Computed values

Task: estimate the HSE06 hybrid DFT result for ordered Ba<sub>0.25</sub>Sr<sub>0.75</sub>ClBr (space group #107).
Answer: calculated minimum direct band gap 5.442 eV

Q: What does rMS-RPBEl give for ordered Ba<sub>0.75</sub>Ca<sub>0.25</sub> (space group #225)?
A: The enthalpy of formation is 0.0 eV atom⁻¹.

Q: What does r2SCAN meta-GGA give for GdCo2Ge2 (space group I4/mmm) (remark: not the ground state)?
A: The DOS within ~0.2 eV of E<sub>F</sub> is 0.606 states/eV per atom, the spin polarization around the Fermi energy is 28.86 % and the largest local magnetic moment (spin contribution) is 7.125 μ_B.

Task: estimate the revTPSS result for ZrBa<sub>6</sub>Se<sub>6</sub>S<sub>2</sub> (space group #139) (remark: doubtful: it includes the strain energy of another functional's geometry).
Answer: excess enthalpy over a mechanical mixture of Fm-3m Ba<sub>6</sub>ZrS<sub>8</sub> and Fm-3m Ba<sub>6</sub>ZrSe<sub>8</sub> 8.269 meV per atom

Task: estimate the GGA-PBEsol result for Au3NbSe4 (space group P-43m).
Answer: B<sub>0</sub> 36 GPa

Task: estimate the revTPSS result for YCaB<sub>4</sub> (space group #191).
Answer: V/N 12 Å³/atom

Q: What does HSE06 hybrid DFT give for CuW<sub>2</sub>Ta<sub>2</sub> (space group #12) (on the lattice of Ta2W2Mo)?
A: The min. optical phonon freq. at Γ (imag. as negative) is 68.05 cm^-1.

Task: estimate the GGA-PBEsol result for BiKSSe (space group #160).
Answer: V/N 28 Å³/atom

Q: What does GGA-PBEsol give for KAgZn3O4 (space group Cm) (+2.4% biaxial strain in the (010) plane)?
A: The E(ε) − E(0) is 6.951 meV per atom and the mean biaxial stress (tension positive) is 3.360 GPa.

Task: estimate the PET-MAD-S 1.6+D3(BJ) (machine-learned potential) result for ordered Cs<sub>0.5</sub>Rb<sub>0.5</sub>CdP (space group #99).
Answer: V/N 28 Å³/atom

Q: What does r2SCAN+SOC give for ordered PbS<sub>0.2</sub>Se<sub>0.6</sub>Te<sub>0.2</sub> (space group #107)?
A: The V/N is 30 Å³/atom.

Task: estimate the PET-OMAD-S (machine-learned potential) result for ordered Zr<sub>0.5</sub>Ti<sub>0.5</sub>GeSi (space group #12).
Answer: Voigt–Reuss–Hill shear modulus 45.04 GPa, Hill-averaged Young's modulus 119.5 GPa, ν (Hill average) 0.327, longitudinal sound velocity v<sub>l</sub> (polycrystalline) 5.448 km s⁻¹, shear sound speed (polycrystalline) 2.762 km s⁻¹ and elastic-constant Debye temperature T<sub>D</sub> 366.1 K